Computed values

formula, case, theory, result
[Cd(C3H2O4)(H2O)6](aq), "distorted capped trigonal prismatic, singlet, ligand bound by 1 carboxyl O; ligand, in any protonation state: malonate", B3LYP-D4/C-PCM with no outer waters, Cd–O(carboxyl) bond length 2.277 angstrom; shortest bond distance between cadmium and an aqua ligand 2.345 angstrom; d_max(Cd–OH2) 2.605 angstrom
aqueous [Cd(C6H5O7)(H2O)5]⁻ ion, "capped trigonal prismatic, singlet, ligand bound by 1 alcohol OH and 1 carboxyl O, protonated at coordinated alcohol O; ligand, in any protonation state: citrate", B3LYP-D4/C-PCM with no outer waters, Cd–O(carboxyl) bond length 2.294 angstrom; bond length from Cd to the ligand's alcohol OH 2.453 Å; shortest bond distance between cadmium and an aqua ligand 2.385 angstrom; d_max(Cd–OH2) 2.456 angstrom